DFT results

We ran RPBE on r²SCAN geometries on a Pd substitutional on W in tungsten mononitride (Pm-3m) (rich limits from the elemental reference phases or the onset of spontaneous vacancy formation, neglecting secondary compound phases) (remark: not checked against measurements) and found that its solution energy of Pd under W-rich conditions, relative to bulk Pd is 3.20 eV and its solution energy of Pd under N-rich conditions, relative to bulk Pd is 2.73 eV. We ran r2SCAN meta-GGA on a Ta substitutional on Zr in zirconium monocarbide (Fm-3m) (rich limits from the elemental reference phases or the onset of spontaneous vacancy formation, neglecting secondary compound phases) (remark: not checked against measurements) and found that its solution energy of Ta under Zr-rich conditions, relative to bulk Ta is -0.75 eV and its solution energy of Ta under C-rich conditions, relative to bulk Ta is -1.89 eV. When a Mg substitutional on Al in Ni2Al3 (P-3m1) (energetically preferred site among the inequivalent ones) is calculated with RPBE on r²SCAN geometries (remark: not checked against measurements), the defect formation energy of dissolved Mg, chemical potentials fixed by bulk Mg and bulk Al is 1.00 eV. We ran r2SCAN meta-GGA on a-SiOₓ, x = 1.75, with a single La interstitial (charge state 0, averaged over the lowest-energy site in each cell) (remark: not checked against measurements; the glass is a bond-switching model) and found that its solution energy referenced to bulk La is 0.28 eV and its solution energy with a gas-phase La atom as reference is -3.65 eV.